First-principles data

Crystal, Symmetry, Case, Functional, Remark, Ionization potential [eV]
PtOF2, -, sheet, LDA, -, 8.84
LaPbSbO6, P312, "(11-20) surface, 5.5 Å film", HISS, -, 8.41
Ba2Ag2S2Se(001) slab, #12, 5.9 Å slab, HLE16, -, 5.42
Ga4TeSeS2, #6, "atomically thin sheet, 3-layer stack", rVV10, doubtful, 5.04
ordered Hg0.6Zn0.4Te(100) slab, #44, 4.5 Å slab, HSE12, -, 5.76
Cd2HgSSe2(110) slab, #36, 12.8 Å slab, HISS+SOC, -, 6.48
Al2MoO6, P42/mnm, "(100) surface, 6.7 Å film", r²SCAN, -, 7.38
KAuCl2(100) slab, #12, 12.2 Å slab, HSE, -, 7.21